DFT results

Q: What does hybrid DFT (HSE06) give for AlGa₂N₂As in P3m1?
A: The density of states within about 0.4 eV of the Fermi level is 0.078 states/eV per atom.

Q: What does DFT (PBEsol) give for GaZr₂C in R3m?
A: The lowest optical phonon at the zone centre (negative if imaginary) is 104.7 cm⁻¹, the resistivity from phonons at 300 K (in the basal plane) is 20.46 μΩ cm, the resistivity from phonons at 300 K (along c) is 121.3 μΩ cm, the electron-phonon coupling constant λ is 0.417 and the electrons' mean free path at 300 K is 7.206 nm.